Calculated properties

Task: estimate the BEEF-vdW result for the (010) face of In2IrLa (No. 63) (15.3 Å slab) (remark: doubtful: it includes the strain energy of another functional's geometry).
Answer: γ_surf 0.82 J/m^2

Q: What does PBEsol give for Sr2AuN (P21/m)?
A: The arithmetic mean of the Voigt and Reuss shear moduli is 25.59 GPa, the Young's modulus E in the Hill approximation is 66.09 GPa, the ν_VRH is 0.292, the longitudinal wave velocity of the polycrystalline aggregate is 3.510 km s⁻¹, the shear sound speed (polycrystalline) is 1.903 km s⁻¹ and the elastic-constant Debye temperature T_D is 223.3 K.

Q: What does PET-OMat-S (machine-learned potential) give for a neutral P-on-Be antisite defect (P_Be) in BeNaP (No. 194) (54-atom simulation cell, with respect to the elemental phases)?
A: The ΔE_f is 1.45 eV.

Q: What does r2SCAN give for a Sb dopant on a Co site (Sb_Co) in IrCoF6 (No. 148) (substituted fraction x = 1/4)?
A: The unit-cell edge length a is 5.008 Å, the lattice parameter c is 14.11 Å, the average bond length at the dopant site (6 nearest neighbors) is 2.185 Å and the change in average atomic volume is 4.263 %.

Q: What does PBEsol give for Zn2YbAs2 (No. 164)?
A: The calculated bandgap is 0.00 eV.

Task: estimate the MACE-MPA-0+D3(BJ) (machine-learned potential) result for HgBa2O2Br2 (No. 12).
Answer: arithmetic mean of the Voigt and Reuss shear moduli 13.53 GPa, Young's modulus E in the Hill approximation 35.86 GPa, ν_VRH 0.325, longitudinal wave velocity of the polycrystalline aggregate 2.960 km s⁻¹, shear sound speed (polycrystalline) 1.506 km s⁻¹ and elastic-constant Debye temperature T_D 168.5 K

Task: estimate the SCAN+rVV10 result for the (100) face of RuLa6Te5 (No. 12) (11.0 Å slab).
Answer: density of states within about 0.2 eV of the Fermi energy 0.702 states/eV per atom

Q: What does HSE06 give for a Sb dopant on a Mg site (Sb_Mg) in MgCN2 (No. 194) (substituted fraction x = 1/18)?
A: The calculated maximum gap around the Fermi energy is 2.337 eV, the calculated E_LUMO − E_HOMO is 1.436 eV, the net μ_spin per cell is 1 μB and the highest spin moment of any atom is 0.314 μB.

Task: estimate the HSE06 result for the (100) surface of Fe4Co3Pd (I4/mmm) (7.7 Å film).
Answer: calculated bandgap 0.00 eV

Task: estimate the HISS result for a sheet of In2SeS (No. 186) (layer number N = 1).
Answer: conduction-band effective mass 0.23 m_0

Q: What does r²SCAN+D3(BJ) give for an Al dopant on a vanadium site (Al_V) in 1T-VSe2 (substituted fraction x = 1/9)?
A: The unit-cell edge length a is 3.430 Å, the lattice parameter c is 5.990 Å, the average bond length at the dopant site (6 nearest neighbors) is 2.502 Å and the change in average atomic volume is 0.263 %.

Q: What does r²SCAN+rVV10 give for MoReTiS3Se3 (No. 8) (remark: doubtful: it includes the strain energy of another functional's geometry)?
A: The TiMo2S3Se3–TiRe2S3Se3 mixing energy (Cm endmembers as reference) is -29.75 meV atom⁻¹.